Crystal; Space group; Case; Functional; Remark; Result
tetragonal CaMg3La2; P4/mmm, No. 123; -; DFT (PBEsol); -; mean atomic volume 30.0 A^3/atom
tetragonal LaScGa2; P4/mmm, No. 123; uniaxial [001] strain of +0.5%; r2SCAN+SOC; -; mean atomic volume 22.5 A^3/atom
mohite (dicopper tin trisulfide); -; -; N12; doubtful: so small a gap may close between the k-points; calculated band gap 0.04 eV
InGaAlP3; P63mc; -; HSE06 hybrid DFT; -; calculated lowest direct bandgap 1.909 eV